fluorinated (-111)-oriented surface of monoclinic-phase HfO₂ with fluorine at 18.3 atoms per square nanometre, one impact of a neutral 50 eV Ar atom, incident along the normal, on a line that passes 1.88 Å from F 1.8 Å above the top and 1.18 Å from F 1.2 Å above the top, slab at 0 K by r²SCAN molecular dynamics (remark: one trajectory, not a mean) → max. recoil KE of any F slab atom 13.94 eV